Computed values

Formula; Case; Functional; Remark; Result
Si(001)-(2×1):H at an in-plane strain of −3.0%; "reaction Ge2H6(g) + H* → GeH3* + GeH4(g) (exchange with a surface group; the two bonds swap partners) at a surface Si atom, 2.22 nm² cell"; rev-vdW-DF2//r²SCAN+rVV10; "not checked against measurements; a lower path may exist"; "activation energy from the adsorbed state 2.59 eV; transition-state energy relative to the separated reactants 2.30 eV; energy barrier of the reverse surface reaction, from adsorbed products 2.62 eV; overall reaction barrier, maximum energy rise from any state to a subsequent state, including product desorption 2.59 eV"
amorphous SiO2; reaction Si-O + H2O → Si-OH + H-O of one molecule with one Si-O bond, at the bond with the lowest transition state found; rev-vdW-DF2 on r²SCAN+rVV10 geometries; "barely checked against measurements; a learned potential made the glass; probably about 0.2 eV too low, to judge by coupled cluster on molecules; the attacked bond doesn't fully break"; energy barrier relative to the most stable pre-reaction complex at the bond 0.70 eV
otherwise clean Ge(001)-2×1; reaction Cl* + H* → HCl(g) (recombinative desorption) at neighbouring atoms of two dimers in one row (Ge-Cl and Ge-H), 2.56 nm² cell; r²SCAN+rVV10; this method missed its lab check on barriers; "activation barrier 1.39 eV; energy barrier of the reverse surface reaction, from adsorbed products 0.01 eV; overall reaction barrier, maximum energy rise from any state to a subsequent state, including product desorption 1.78 eV"
otherwise clean Si(001)-2×1, with its top layer of Ge; "reaction Ge2H5* → GeH2* + GeH3* (decomposition of an adsorbed fragment; the group's GeH3 moves to a surface Ge atom that is three or more bonds from its site, and its Ge atom bonds to a surface Ge atom that is bonded to its site) at the two atoms of one dimer (Ge-Ge2H5 and Ge-H), 2.36 nm² cell"; rev-vdW-DF2//r²SCAN+rVV10; "r2SCAN+rVV10 missed its lab check on barriers; a lower path may exist; other bonds change too"; "activation barrier 2.03 eV; E_b,rev from an intermediate state 2.70 eV"